First-principles data

Q: What does RPA@r²SCAN give for Hf<sub>3</sub>Cd<sub>2</sub>MgN<sub>6</sub> (P31m, No. 157)?
A: The formation energy is -1.1 eV/atom.

Task: estimate the r²SCAN result for the (010) GaPd<sub>2</sub>Pt<sub>3</sub> surface (C2/m, No. 12) (12.5 Å film).
Answer: mean distance to the nearest neighbour 2.651 Å, distance between the film's outermost nuclei 11.39 Å and shortest distance between two atoms 2.598 Å

Q: What does MACE-MPA-0 (machine-learned potential) give for BiLa<sub>2</sub>SbO<sub>4</sub>Te<sub>2</sub> (Amm2, No. 38)?
A: The bulk modulus is 64 GPa.

Q: What does rev-vdW-DF2 give for a neutral In-site vacancy in In<sub>3</sub>AuCa<sub>3</sub>Ge<sub>2</sub> (P31m, No. 157) (27-atom cell, from the pure elements) (remark: doubtful: it includes the strain energy of another functional's geometry)?
A: The formation energy is 1.1 eV.